r2SCAN meta-GGA predicts that F at the Σ11 (113)[1-10] symmetric tilt grain boundary in bcc Mo (1.01 solute atoms per nm²) (remark: this method missed its lab check) has a segregation energy from its most stable site in bulk Mo (negative if bound) (most stable site) of -2.75 eV.